| Formula | Space group | Method | Result | measured |
|---|---|---|---|---|
| Th3Rh2CdPb3 | #186 | r2SCAN | ρ_calc 11.12 g cm⁻³; E_compound − E_competing phases 42 meV/atom; atomization energy per atom 4.84 eV/atom; electronic density of states at the Fermi level N(EF) 0.09 per eV per atom | - |
| Co3RuSb8 | #10 | r2SCAN | ρ_calc 8.47 g cm⁻³; E_compound − E_competing phases 43 meV/atom; atomization energy per atom 3.53 eV/atom; electronic density of states at the Fermi level N(EF) 0.21 per eV per atom | - |
| YPtPb | P-62m | PBE | ρ_calc 11.76 g cm⁻³; atomization energy per atom 5.06 eV/atom; electronic density of states at the Fermi level N(EF) 0.45 per eV per atom | - |
| Yb2AlTaO6 | Fm-3m | r2SCAN | ρ_calc 9.54 g cm⁻³; E_compound − E_competing phases 100 meV/atom; atomization energy per atom 6.52 eV/atom | - |
| CoScO3 | Pnma | r2SCAN+U | shear modulus of elasticity 120 GPa; Young's modulus E 308 GPa | - |
| RbNaCdSe2 | #119 | HSE06 | calculated direct band gap 2.03 eV | - |
| NaVO2F2 | I41md | r2SCAN+rVV10 | heat of formation -2.73 eV/atom | - |
| LuPdGe | #62 | r2SCAN | magnetic moment per atom 0.00 μ_B/atom | - |
| GdRhPb2 | #63 | r2SCAN | atomic volume 23.8 Å³/atom | - |
| FeAs2O7 | #5 | r2SCAN+U | atomic volume 12.2 Å³/atom | - |
| CuIrTe2 | #164 | r2SCAN+D4 | ρ_calc 10.45 g cm⁻³; electronic density of states at the Fermi level N(EF) 0.187 per eV per atom | - |
| Li2CaTa2O7 | #139 | r2SCAN+rVV10 | atomic volume 11.5 Å³/atom | - |
| Co5Mn2O8 | Immm | r2SCAN+U | atomic volume 10.3 Å³/atom | - |
| ScAsO3 | #160 | HSE06 | calculated energy band gap 5.65 eV | - |
| LiCuS | P-43m | HSE06 | calculated energy band gap 2.52 eV | LiCuS (phase not stated): optical gap 2.5 eV (assuming forbidden direct transition, sputtered film, optical transmission and reflection) |
| Rb2Mn3Te4 | #72 | r2SCAN | magnetic moment per atom 0.00 μ_B/atom | - |
| Li2PtH2 | #139 | r2SCAN | heat of formation -0.55 eV/atom | - |
| RbSrBi | P4/nmm | HSE06 | calculated direct band gap 1.33 eV; ρ_calc 4.31 g cm⁻³ | - |
| BaGaGe | #187 | the RPA on formation and cohesion (on PBEsol's orbitals) | ΔEf^RPA -0.61 eV/atom; RPA cohesive energy 3.30 eV/atom | - |
| NiFe3O6 | P1 | r2SCAN+U | atomic volume 9.9 Å³/atom | - |
| LiMnCl3 | #1 | r2SCAN | ρ_calc 2.72 g cm⁻³; E_compound − E_competing phases 15 meV/atom; atomization energy per atom 3.53 eV/atom | - |
| U2Mn3FeGe4 | C2/m | r2SCAN | heat of formation -0.35 eV/atom | - |
| ZrTiHgZn | F-43m | r2SCAN | heat of formation -0.14 eV/atom | - |
| Sr2PaCmO6 | #14 | r2SCAN | largest site-resolved magnetic moment 6.37 μ_B; μ_0M_s 0.00 T; lowest energy among non-FM spin configurations, referenced to FM -1 meV per magnetic atom | - |
| LuZrNS2 | #14 | HSE06 | calculated energy band gap 2.60 eV | - |
| Pt3Al2 | #62 | PBE | atomic volume 14.9 Å³/atom | - |
| NaSrAlP2 | #14 | PBE | heat of formation -0.82 eV/atom | - |
| NaMnO4 | #88 | r2SCAN | calculated direct band gap 1.83 eV | - |
| TaNiAl | Pnma | r2SCAN | magnetic moment per atom 0.00 μ_B/atom | - |
| Tl2CuTaSe4 | #70 | r2SCAN+rVV10 | atomic volume 27.9 Å³/atom | - |
| TcPt3 | #221 | r2SCAN | ρ_calc 18.49 g cm⁻³; E_compound − E_competing phases 134 meV/atom; atomization energy per atom 5.87 eV/atom; electronic density of states at the Fermi level N(EF) 0.87 per eV per atom | - |
| CaTb3MgSi3 | #162 | r2SCAN | ρ_calc 5.39 g cm⁻³; E_compound − E_competing phases 118 meV/atom; electronic density of states at the Fermi level N(EF) 0.19 per eV per atom | - |